Simulation summary

Task: estimate the PBEsol ΔSCF on HSE06 geometries result for a Si atom (bonded to 1 O at 1.69 Å and 3 Si at 2.34 to 2.54 Å; 1.3 Å from the defect's centre; 0.5 Å into the Si from the Si/SiO2 interface at the channel's lower face) at an O vacancy (charge 0; 0.2 Å into the Si from the Si/SiO2 interface at the channel's lower face) in a stack of HfO₂/SiO₂/(001) Si heterostructure (remark: atoms' shifts narrowly missed their lab check; one small model of the interface; the frozen core made Si's shifts 12% too large in test molecules).
Answer: Si 2p core-level shift relative to the mean binding energy inside defect-free Si 1.12 eV, Si 2p core-level shift in the initial-state approximation, relative to the average for atoms inside the silicon in the absence of the defect 0.89 eV and Si 2p final-state shift, referenced to the mean peak position in the interior of the pristine Si 0.23 eV

Q: What does harmonic transition-state theory on optB88-vdW//rev-vdW-DF2 give for Mo(acac)3* ⟶ Mo(acac)2* + acac* over Mo(110) at an acac precoverage of 1.1 nm⁻² (1.75 nm² cell, acac: acetylacetonate) (remark: the same calculation in rev-vdW-DF2 missed its lab check on clean surfaces' barriers; the layer rearranges into a higher form than its reference, and a lower one may exist; the barrier may be far too high, as the path may not begin at the reactant's lowest pose; close to its periodic image, so may depend on the cell's size; the search may have missed a lower arrangement of the layer; no saddle, and the path may rise further; may be too fast, as any rise to the separated fragments isn't counted)?
A: The log10 of the rate constant of the forward reaction in s⁻¹ at 200 °C is 6.8, the log10 of the rate constant of the forward reaction in s⁻¹ at 300 °C is 7.9 and the log10 of the rate constant of the forward reaction in s⁻¹ at 400 °C is 8.7.

Task: estimate the r2SCAN on r2SCAN+rVV10 geometries result for a C atom (in a molecule with no bond to the surface; bonded to 3 C and Ru; one of 2 alike) of intact adsorbed tricarbonyl(2,3-dimethylbutadiene)ruthenium on amorphous Al₂O₃ surface at a coverage of 7.2 OH per nm² (coverage 0.90 per nm²) (remark: one small patch, and a learned potential made the glass; the surface is metastable, as it has a lower form).
Answer: Q_Bader of C (ground state) 0.01 e, final-state Bader charge of C, including the core-hole charge -1.19 e, change in adsorbate Bader electron population from the ground state to the core-hole state (overestimates electron transfer) 0.07 and highest minus lowest initial-state C 1s core-level shift (CLS) among like atoms 0.08 eV

Task: estimate the LAK on r2SCAN geometries result for an In atom (neighbours O at 2.10, 2.12, 2.15, 2.17 and 2.25 Å; H at 2.30 Å; nearest metal Zn at 3.07 Å; 2.28 Å from the defect) at an O vacancy holding one H (charge 0; as H on metal; the missing O was bonded to 2 In, 1 Ga and 1 Zn; nearest metals Ga at 1.8 Å, Zn at 2.0 Å, In at 2.3 Å, In at 3.6 Å and In at 3.7 Å) in amorphous InGaZnO4 (cooled at 270 K/ps) (remark: a learned potential made the glass; this form is never the stable one in HSE06).
Answer: site-projected s spin magnetisation (PAW sphere) 0.002 electrons, on-site p spin magnetisation within the PAW radius 0.001 electrons and d spin density integrated over the atom's PAW sphere 0.000 electrons

Q: What does LAK with a full core hole on r2SCAN geometries give for an O atom (neighbours Ga at 1.86 Å (which has 4 O), Ga at 1.92 Å (5 O), In at 2.09 Å (5 O)) in amorphous In-Ga-Zn oxide (In:Ga:Zn = 1:4:1) (defect-free, quenched sample 2, 1 eV broadening, energy scale calibrated to ZnO's measured peak) (remark: such values missed their lab check; a learned potential made the glass)?
A: The leading-edge position of the O K-edge XAS at σ_abs = 0.25 Mb is 532.54 eV, the centre of gravity of the oxygen K-edge X-ray absorption spectrum over 528–548 eV is 538.62 eV, the oxygen K-edge absorption peak energy (1st of 2 peaks) is 533.6 eV and the position of the 2nd of 2 oxygen K-edge absorption peaks is 536.6 eV.

Q: What does RPBE give for a vacant Se site paired with a Cl-for-Se substitution in 2H-WSe₂ (P6₃/mmc) (2H polytype, at the measured lattice, charge 0, C1 symmetry)?
A: The average Cl–W bond length over 3 bonds to the defect Cl is 2.439 angstrom.

Q: What does TASK give for interstitial H near the interface of HfO2 on GaAs(110) (1.7 Å into the amorphous HfO2 from interface 2, the lower (110) face of GaAs against HfO2, bonded to 1 O at charge +1, bonded to 1 Ga + 1 Hf at charge -1) (remark: one site in one model; the H stays a proton, with its electrons on the stack's own atoms; its depth differs with its charge; the same calculation in HSE06 missed its lab check)?
A: The effective correlation energy U_eff at charge state 0 is -1.94 eV.

Q: What does DFT (r2SCAN) give for a normal As-As bond with 2 extra F atoms near the Al₂O₃/In₀.₅Ga₀.₅As(001) interface with As termination (1.2 Å into the In0.5Ga0.5As from interface 2, the lower As-terminated (001) face of In0.5Ga0.5As against Al2O3) (remark: one site in one model; a lower state of another sort isn't counted; the passivant doesn't stay bonded at the defect; includes a wider rearrangement of the stack; not checked against measurements)?
A: The energy released on binding 2 free F atoms, E_F = E_VBM of In₀.₅Ga₀.₅As is 9.47 eV, the E_b(2 F), free-atom reference, positive if bound, E_F = E_VBM + E_g/2 of In₀.₅Ga₀.₅As is 9.56 eV and the E_bind (positive = bound) referenced to 2 F atoms in vacuum, E_F = E_C of In₀.₅Ga₀.₅As is 9.70 eV.

Q: What does rev-vdW-DF2 give for SiH₂N(C(CH₃)(NCH₃))(CH₃)/NiSi(010) (Ni/Si-terminated, b < a < c)?
A: The longest C-N bond length in the adsorbate is 1.53 angstrom, the adsorbate C–C bond length is 1.53 angstrom, the N–Si bond length in the adsorbate is 1.80 angstrom and the longest Si-H bond length in the adsorbate is 1.61 angstrom.

Task: estimate the hybrid DFT (HSE06) result for a Zr-for-Hf substitution paired with a Mg-for-Hf substitution in monoclinic HfO₂ (charge -1, spin 1/2, about C1 symmetry, nucleus: Zr with 7 O at 1.97 to 2.32 Å, part of the defect, 4.33 Å from the atom with the most spin) (remark: this charge is never the stable one; the isotropic part is numerically unsure by about 3 MHz; the isotropic part lacks core polarization).
Answer: ⁹¹Zr principal hyperfine coupling constant of smallest magnitude -0.30 MHz, A(⁹¹Zr) principal value (middle in magnitude) -0.44 MHz and largest-magnitude principal value of the ⁹¹Zr hyperfine tensor -0.82 MHz

Q: What does DFT (r2SCAN) give for a Zn atom (bonded to 4 O; 3.61 Å from the defect) at an O vacancy (charge 0; the missing O was bonded to 1 Ga and 2 Zn; nearest metals Ga at 1.5 Å, Zn at 1.5 Å, Zn at 2.2 Å, Zn at 3.2 Å and Zn at 3.6 Å) in gallium zinc oxide (amorphous, 1 Ga per 5 Zn) (remark: not checked against measurements; a learned potential made the glass; with the core hole its sign may differ)?
A: The initial-state chemical shift of the Zn 1s binding energy from its mean in the defect-free film is 0.07 eV and the initial-state Zn 1s core-level binding energy shift relative to the same atom in the defect-free structure is 0.09 eV.

Q: What does r2SCAN molecular dynamics give for the recoil ejection of N from the surface of bare θ-TaN(0001), ending in Ta (kick along the outward normal to the N atom, which has 6 N-Ta bonds to the surface and lies 1.47 Å below the highest atom, 0.89 nm² cell at 0 K) (remark: not checked against measurements; r2SCAN probably overstates the slab's magnetism)?
A: The outward kinetic energy of escaped nitrogen (estimated, 11.13 eV recoil) is 0.52 eV and the outward kinetic energy of escaped nitrogen (estimated, 13.27 eV recoil) is 2.88 eV.

Task: estimate the HSE06 on r2SCAN geometries result for a Zn atom (bonded to 4 O; 3.45 Å from the defect) at an O vacancy (charge 0; the missing O was bonded to 1 In and 3 Zn; nearest metals Zn at 1.6 Å, In at 1.6 Å, Zn at 2.2 Å, Zn at 2.8 Å and In at 3.3 Å) in indium zinc oxide (amorphous, 1 In per 2 Zn) (remark: such values missed their lab check; a learned potential made the glass; it may ionize in a larger cell; the sign means little, as η is near 1).
Answer: ⁶⁷Zn NMR quadrupolar coupling parameter C_Q -10.0 MHz

Task: estimate the DFT (r2SCAN) result for a near-interface Si vacancy with added H at Si₂N₂O on Si(001) (3.5 Å into the Si from interface 1) (remark: one site in one model; one charge is only metastable; a broken-symmetry spin state; the same calculation in HSE06 missed its lab check).
Answer: thermodynamic charge-state transition energy (+1/0) from the top of the silicon valence band -0.11 eV

Task: estimate the LAK ΔSCF on r2SCAN geometries result for a metal with a share of the trapped electrons at an O vacancy holding one H (charge -1; with two electrons trapped on metals) in amorphous multicomponent oxide with In, Ga and Zn cations in a mole ratio of 4:2:3 (remark: not checked against measurements; a learned potential made the glass; without the cell's charged background, about 0.2 eV higher per unit of positive charge; most sites may ionize in a larger cell; some sites include a lasting rearrangement of the glass; most sites are probably less stable than at charge +1).
Answer: mean shift in In 3d core-electron binding energy (ΔCEBE) across the 9 sites whose first coordination shell is 3 O, measured from the In average in the defect-free film -0.44 eV, mean shift in In 3d core-electron binding energy (ΔCEBE) across the 10 sites whose first coordination shell is 4 O, measured from the In average in the defect-free film -0.44 eV and mean shift in In 3d core-electron binding energy (ΔCEBE) across the 5 sites whose first coordination shell is 5 O, measured from the In average in the defect-free film -0.59 eV

Q: What does HSE06-D3(BJ)//r2SCAN+rVV10 with a CCSD(T) cluster correction give for the etch step (*O)2SiCl2 + Cl2(g) → (*O)SiCl3 + *OCl (Cl2 breaking the Si-O back bond; once the site has reacted with 1 HCl) on α-cristobalite SiO₂(101) surface with 4.9 single silanols/nm² (1.63 nm² cell) (remark: r2SCAN+rVV10 missed its lab check on barriers; a lower path may exist)?
A: The forward barrier from the adsorbed state is 3.44 eV, the transition-state energy relative to the separated reactants is 3.09 eV, the reverse barrier height is 1.74 eV and the ΔE‡_overall (maximum of E_j − E_i with state j after state i) is 3.44 eV.

Q: What does DD-r2SCAN give for Ta in an interstitial position in beta-Si₃N₄ (P6₃/m) (net spin 3 μB at charge +2 and 2 μB at charge +1) (remark: such values missed their lab check)?
A: The vertical PL energy, conduction band electron captured by the defect at q = +2 is 2.53 eV, the vertical photoionisation energy for electron release from charge state +1 is 3.84 eV, the vertical emission energy for radiative hole capture at charge state +1 is 3.11 eV and the E_abs for hole photoemission to the valence band from q = +2 (vertical) is 4.42 eV.

Task: estimate the DD-PBE0 on HSE06 geometries result for a Pt-for-Ti substitution in rutile TiO₂ (charge -1, spin 1/2, about D2h symmetry, nucleus: Ti with 6 O at 1.88 to 1.99 Å, 3.58 Å from the atom with the most spin, mean of 4 alike) (remark: hardly checked against measurements for such a metal; much of the isotropic part may be the PAW potential's error; the orbital term is left out, and may be large).
Answer: ⁴⁷Ti isotropic hyperfine coupling constant 5.25 MHz

Q: What does r2SCAN ΔSCF on r2SCAN+rVV10 geometries give for a surface Si atom (bonded to N and 2 Si, and to O of the adsorbate; 1.6 Å below the adsorbate-free surface's top heavy atom) beside reacted CO2 (inserted into a surface Si-Si bond) on Si(100)-(2×1), with one NH2 and one H on each dimer, and every NH2 on the same side of the row (coverage 0.85 per nm²) (remark: other products may be lower)?
A: The Si 2p3/2 BE (vs. E_vac of the adsorbate-free surface, one-point calibration to experiment) is 104.79 eV, the Si 2p3/2 binding energy shift relative to the substrate peak is 1.55 eV, the initial-state contribution to the substrate-referenced silicon 2p3/2 binding-energy shift is 0.86 eV and the Si 2p3/2 XPS shift due to final-state effects, measured from the substrate's own peak is 0.69 eV.

Q: What does r2SCAN ΔSCF on r2SCAN+rVV10 geometries give for a C atom (in C3H9Si; bonded to 3 H and Si; one of 3 alike) of the adsorbed product of the step SiHMe3 → SiMe3* + H* on adsorbate-free Pt(111) (coverage 0.94 per nm²) (remark: not checked against measurements; the program warned about the relaxation's electronic state; the product may have lower forms)?
A: The core-level C 1s binding-energy shift (relative to C bonded to 3 H and Si in gaseous SiHMe3, after adding the adsorbate-free surface's work function) is -1.26 eV, the initial-state part of the C 1s shift (relative to C bonded to 3 H and Si in gaseous SiHMe3, after adding the adsorbate-free surface's work function) is 0.84 eV and the final-state (screening) part of the C 1s shift (relative to C bonded to 3 H and Si in gaseous SiHMe3, after adding the adsorbate-free surface's work function) is -2.10 eV.

Q: What does LC-ωPBE-D3(BJ)/SMD//B3LYP-D4 give for W–O bond cleavage in WO₂(OH)-OWO₂OH (a cluster model of WO₃) by F⁻ in aqueous solution (4 further explicit waters, etchant at 1 mol/L, a path on which the metal first binds the new group) (remark: this method missed its lab check; the change with temperature is unreliable; the metal has fewer neighbors than in many solids, so may react far more easily than its film; the metal may hold too few waters; ωB97M-V's barriers on metals are below measured ones; forms with a further bridge, which can be much lower, were left out)?
A: The log10 of the Eyring rate constant per bond (s⁻¹) at 80 °C and 1 M etchant is 7.0.

Q: What does r2SCAN on r2SCAN+rVV10 geometries give for an unsupported AlN(100) film (NaCl structure, Fm-3m, 8 cation layers) (2×2 cell, with 2 H2O taken up on each face per 32 Å² cell) (remark: not checked against measurements)?
A: The relative energy of the parent bulk structure with respect to wurtzite (P63mc) is 331.0 meV per cation.

Q: What does r2SCAN+rVV10 give for HfCp(NMe2)3 adsorbed on Ge(100)-(2×1), with one OH and one H on each dimer, and every OH on the same side of the row (coverage 0.78 per nm², intact) (remark: partly dissociated, with a bond stretched by over 18%; at best metastable, as a reacted form is lower in r2SCAN+rVV10)?
A: The surface distortion energy is 2.01 eV, the adsorbate distortion energy is 1.67 eV, the ΔE_int of the deformed adsorbate and slab is -4.69 eV and the E_ads,nl (nonlocal dispersion part of the adsorption energy) is -0.90 eV.

Task: estimate the harmonic transition-state theory on r2SCAN+rVV10//rev-vdW-DF2 result for decomposition of adsorbed COOH to adsorbed CO and adsorbed OH on Si/Ti-terminated Ti₅Si₃(0001) (remark: the same calculation in rev-vdW-DF2 missed its lab check on barriers; run without spin, with rev-vdW-DF2's change with spin added; the program warned about an electronic state).
Answer: log10 of the rate constant of the forward reaction in s⁻¹ at 200 °C 12.1, log10 of the rate constant of the forward reaction in s⁻¹ at 300 °C 12.2, log10 of the rate constant of the forward reaction in s⁻¹ at 400 °C 12.3 and log10 of the backward rate constant in site⁻¹ s⁻¹ at 300 °C and unit coverages -8.7